Computed values

Q: What does r²SCAN give for Rh_Zr in monoclinic zirconia (net spin 1 μB at charge -2 and 0 μB at charge -3) (remark: one charge is never the lowest (negative U); such values missed their lab check)?
A: The lattice relaxation energy in charge state -2, starting from the relaxed structure of charge state -3 is 0.83 eV, the Huang–Rhys factor in charge state -2, starting from the geometry of charge state -3 is 22, the effective phonon energy ħΩ in charge state -2, along the -2/-3 configuration coordinate is 29 meV, the lattice relaxation energy in charge state -3, starting from the relaxed structure of charge state -2 is 0.79 eV, the Huang–Rhys factor in charge state -3, starting from the geometry of charge state -2 is 21 and the effective phonon energy ħΩ in charge state -3, along the -2/-3 configuration coordinate is 30 meV.

Task: estimate the HSE06 on r2SCAN geometries result for an O atom (bonded to 2 In and 1 Zn; to 2 In and 2 Zn without the defect; 3.81 Å from the defect) at an O vacancy (charge +2; the missing O was bonded to 3 In and 1 Zn; nearest metals Zn at 1.9 Å, In at 2.3 Å, In at 2.6 Å, In at 2.7 Å and In at 3.2 Å) in non-crystalline In-Zn oxide of metal composition In:Zn = 2:1 (remark: such values missed their lab check; a learned potential made the glass).
Answer: ¹⁷O QCC (C_Q) 4.03 MHz

Q: What does CCSD(T)//ωB97X-D3(BJ) give for the gas-phase dissociative electron attachment e⁻ + MnO(OH) → MnO + OH⁻ (remark: not checked against measurements)?
A: The reaction threshold energy from thermochemistry at 0 K is 1.96 eV.

Task: estimate the harmonic transition-state theory on rev-vdW-DF2 result for the surface reaction SiHN(C(CH3)(NCH3))(CH3)(ads) → Me-amd(ads) + SiH(ads) on Ru(10-15) (Me-amd: N,N'-dimethylacetamidinate) (remark: this method missed its lab check on barriers; a lower path, on which other bonds change too, may exist).
Answer: log10(k1/s⁻¹), forward step, T = 200 °C 4.5, log10(k1/s⁻¹), forward step, T = 300 °C 6.1, log10(k1/s⁻¹), forward step, T = 400 °C 7.2 and common logarithm of the rate constant of the back reaction in s⁻¹ per site, at 300 °C and unit coverages -0.5

Q: What does RPBE//r2SCAN+rVV10 give for the reaction GeH3C4H9(g) → GeH2C4H9* + H* (dissociative adsorption) at two neighbouring rebonded atoms at a step's foot (bare Si and bare Si) on otherwise H-covered Si(001)-2×1 with rebonded SB steps (4.73 nm² cell) (remark: r2SCAN+rVV10 missed its lab check on barriers; the saddle may be that of another motion)?
A: The surface reaction barrier from the adsorbed reactant, E_act is 0.01 eV, the ΔETS with reactants at infinite separation as reference is 0.05 eV, the Ea,rev is 2.09 eV and the overall energy barrier (largest rise from any state to a later one) is 0.05 eV.

Q: What does r²SCAN give for an O atom (bonded to 2 In, 1 Ga and 1 Zn at 1.90 to 2.20 Å) in amorphous 3:2:1 indium-gallium-zinc oxide (defect-free, quenched sample 2) (remark: such values missed their lab check; a learned potential made the glass)?
A: The ¹⁷O QCC (C_Q) is 1.52 MHz and the asymmetry parameter η of the electric field gradient tensor is 0.71.

Task: estimate the ωB97M-V/SMD//B3LYP-D4 with no outer waters result for the aqueous conversion of [TiO(NH3)(H2O)4]²⁺ (octahedral, singlet) to [TiO(NH3)(H2O)5]²⁺ (pentagonal bipyramidal, singlet) (balanced by liquid water) (remark: not checked against measurements).
Answer: standard Gibbs energy difference (products − reactants) at 25 °C 30.2 kJ/mol

Q: What does B3LYP-D4/C-PCM give for the first intermediate in the aqueous cleavage of the Si-Ge bond of Si(GeH3)F2-GeH3 (a cluster model of SiGe) by HF2⁻ (3 further explicit waters, etchant at 1 mol/L, associative path; at this point: adduct)?
A: The silicon–germanium separation along the bond to the leaving group is 2.400 Å.

Q: What does HSE06 (partly with r2SCAN force constants) + T-matrix and Boltzmann transport give for F_i in beta-gallium oxide (No. 12) (charge -1, no free-carrier scattering, 1e20 defects/cm³, averaged over directions) (remark: the same calculation in r2SCAN missed its lab check on dopants that give free carriers; the defect's scattering is probably a little low)?
A: The lattice thermal conductivity at 300 K with a boundary scattering length of 20 nm is 5.02 W/(m·K), the lattice thermal conductivity at 300 K with a boundary scattering length of 100 nm is 7.85 W/(m·K) and the lattice thermal conductivity at 300 K with a boundary scattering length of 1000 nm is 11.8 W/(m·K).

Task: estimate the PBE0-D3(BJ) result for gaseous BCl3(NHMe2).
Answer: molecular dipole moment 6.45 D, HOMO level -7.92 eV, calculated E_LUMO − E_HOMO 7.26 eV, ZPE 277.0 kJ/mol, standard molar entropy at 298 K 387 J/(mol K) and ω of the strongest IR band (harmonic) 794 cm^-1

Task: estimate the RPBE result for GaMe adsorbed on bare Cu(111) (coverage 1.14 per nm², intact) (remark: the same calculation in r2SCAN+rVV10 missed its lab check).
Answer: adsorbate binding energy Eb (more negative = stronger binding) -1.81 eV

Task: estimate the LC-ωPBE result for As_2O≡Ga• near Al2O3 on cation-terminated In0.5Ga0.5As(001) (0.5 Å into the In0.5Ga0.5As from interface 2, the lower cation-terminated (001) face of In0.5Ga0.5As against Al2O3, total charge 0, reaction: among the atoms of Ga• + HF, a step that breaks In-As, In-F, Al-O and O-H and forms Ga-F, In-H and Al-F) (remark: one path at one site in one model; a more direct path may be much lower; the products have a lower arrangement; not checked against measurements).
Answer: Ea,rev 0.44 eV

Q: What does LAK + Landauer transport give for the Ta-decorated Σ19 (116)/[1-10] STGB in BCC Mo (substituting for Mo, 3.27 solute atoms per nm²) (remark: the same calculation in r2SCAN missed its lab check on pure metals' clean boundaries; may not be converged)?
A: The increase in resistance-area product over the clean boundary is -0.135 fΩ m², the resistance-area product is 0.762 fΩ m², the 1 − T̄ (T̄ = mean electron transmission probability) is 47.7 % and the Landauer conductance per unit area is 0.6259 ×10¹⁵ S/m².

Q: What does ωB97M(2)//ωB97M-V give for the gas-phase reaction Pb(OMe)2 → PbH(OMe) + HCHO (remark: not checked against measurements; the saddle lies below the separated products)?
A: The one-step activation enthalpy at 298 K is 130.6 kJ/mol.

Q: What does r²SCAN give for a Ga atom (bonded to 4 O; 3.96 Å from the defect) at interstitial H (charge +1; as a hydroxyl; nearest metals Ga at 2.3 Å, Ga at 2.3 Å, Zn at 2.4 Å, Zn at 2.5 Å and In at 2.6 Å) in amorphous 2:2:1 indium-gallium-zinc oxide (remark: such values missed their lab check; a learned potential made the glass; includes a lasting rearrangement of the glass)?
A: The ⁷¹Ga quadrupolar coupling constant C_Q is -14.8 MHz and the asymmetry parameter η of the electric field gradient tensor is 0.03.

Q: What does ωB97M(2)//PBE0-D3(BJ) give for gaseous AlI3 (10 Pa in 100 Pa of N2) (remark: not checked against measurements)?
A: The log10 of the equilibrium fraction of formula units present as monomers at 100 °C is -0.6, the log10 of the equilibrium fraction of formula units present as monomers at 200 °C is 0.0, the log10 of the equilibrium fraction of formula units present as monomers at 300 °C is 0.0 and the log10 of the equilibrium fraction of formula units present as monomers at 400 °C is 0.0.